Calculated properties

* (allyl)(cyclopentadienyl)palladium adsorbed on α-cristobalite SiO2(101) with 4.9 single silanols per nm², undissociated, 0.61 molecules/nm²: r2SCAN+rVV10 shortest Pd_ads–H_surf bond distance 2.33 Å, largest Pd-C bond length change upon adsorption 0.085 Å, largest-magnitude change in C-C bond length on adsorption (signed) -0.031 Å